corundum (aluminum(III) oxide), aluminum vacancy defect (Vac_{Al}), charge 0, spin 3/2, about C3 symmetry, nucleus: Al with 6 O at 1.76 to 2.08 Å, 1.94 Å from the atom with the most spin, mean of 3 alike | PBEsol on HSE06 geometries (remark: the ground state is unsure; the isotropic part lacks core polarization) | isotropic ²⁷Al HFCC: -5.74 MHz | ²⁷Al anisotropic hyperfine constant b (A∥ = a + 2b): 0.28 MHz
aluminium nitride (AlN), nitrogen vacancy defect (Vac_{N}), charge +2, spin 1/2, about C3v symmetry, nucleus: Al with 4 N at 1.87 to 1.92 Å, 2.97 Å from the atom with the most spin, mean of 6 alike | PBEsol on HSE06 geometries (remark: rough, as it's sensitive to the k-mesh; the isotropic part lacks core polarization) | isotropic ²⁷Al HFCC: 8.32 MHz | ²⁷Al anisotropic hyperfine constant b (A∥ = a + 2b): 0.51 MHz